Computed values

## BaTaVO6 (space group P3)
hybrid DFT (HSE06) results
calculated minimum direct band gap: 4.11 eV
calculated E_g (with SOC): 4.06 eV
calculated min. direct gap (incl. SOC): 4.09 eV

## Al₂AmBr₈ (aluminum americium bromide) (space group #13)
hybrid DFT (HSE06) results
calculated minimum direct band gap: 2.63 eV
calculated E_g (with SOC): 1.98 eV

## Bi₁₀O₂₄Se₃ (space group #5)
DFT (r2SCAN) results
b-axis electron effective mass: 0.59 m_e
m_e* (28° from [101]): 0.72 m_e
m_e* (23° from [101̄]): 2.6 m_e

## Sm₂CN₃Cl (space group #65)
DFT (r2SCAN) results
⟨q_Bader⟩(Sm): 2.02 e
⟨q_Bader⟩(C): 1.79 e
⟨q_Bader⟩(N): -1.67 e
⟨q_Bader⟩(Cl): -0.81 e

## C₁₇H₁₆Br₂N₂ (space group #2)
r²SCAN+rVV10 results
C 2p orbital occupancy per atom: 2.8
occupied C 2p band centre relative to the VBM: -5.30 eV
H 1s orbital occupancy per atom: 0.7
occupied H 1s band centre relative to the VBM: -5.72 eV
N 2p orbital occupancy per atom: 3.4
occupied N 2p band centre relative to the VBM: -4.37 eV

## La-Zn-Ga-Al compound La₂Zn₄Ga₃Al (space group #115)
DFT (r2SCAN) results
elastic modulus c11: 143 GPa
elastic modulus c12: 31.6 GPa
elastic modulus c13: 62.2 GPa
elastic modulus c33: 122 GPa
elastic modulus c44: 65.8 GPa
elastic modulus c66: 51.7 GPa

## PaI₃Br (space group #12)
r²SCAN+rVV10 results
magnetic moment per atom: 0.00 μB per atom

## Y-Pd-Pt compound YPd₂Pt₃ (space group #191)
DFT (r2SCAN) results
calculated band gap: 0.00 eV